DFT results

LaAgCuAl3 [P-6m2] | DFT (PBEsol) | formation energy: -0.42 eV/atom
scandium yttrium oxide Sc5YO9 [P3m1] | r2SCAN meta-GGA | computed band gap: 3.76 eV